Computed values

InAuAs2(010) (space group C2/m), 7.4 Å film; rMS-RPBEl; near-Fermi-level density of states (DOS, window half-width ≈ 0.2 eV): 0.424 states/eV per atom
Mg4Zn4S5Te3 (space group P3m1), Br substituting for Te (site 3 of 3), 1 in 9; GGA-PBEsol; ΔE_sub: -0.16 eV
Y2RhGa3 (space group P6_3/mmc); PET-OMAD-S (machine-learned potential); elastic stiffness coefficient c44: 68.60 GPa; Poisson's ratio (Voigt–Reuss–Hill average): 0.257; polycrystalline longitudinal sound velocity: 4.730 km s⁻¹; v_t (polycrystal): 2.707 km s⁻¹; Θ_D (elastic): 340.9 K
Ag2TeI4(101) (space group I4/m), 11.0 Å film; r²SCAN; computed lowest direct band-gap energy E_dir: 1.873 eV
La2Ni4AuSb3 (space group P-4m2), neutral vacancy on the Ni sublattice (site 1 of 3), 30-atom cell, from the pure elements; vdW-DF2 (remark: doubtful: it includes the strain energy of another functional's geometry); formation enthalpy: -0.19 eV
Sc2Ti2Ge2N (space group I4/mmm); r²SCAN; near-Fermi-level density of states (DOS, window half-width ≈ 0.2 eV): 0.766 states/eV per atom
Pt4Pd5Ge4 (space group P-1); r²SCAN; near-Fermi-level density of states (DOS, window half-width ≈ 0.4 eV): 0.321 states/eV per atom
AgOF(010) (space group C2/m), 7.2 Å film; GGA-PBEsol (remark: doubtful: the cell's symmetry or starting geometry may have kept it from a lower structure); near-Fermi-level density of states (DOS, window half-width ≈ 0.2 eV): 0.742 states/eV per atom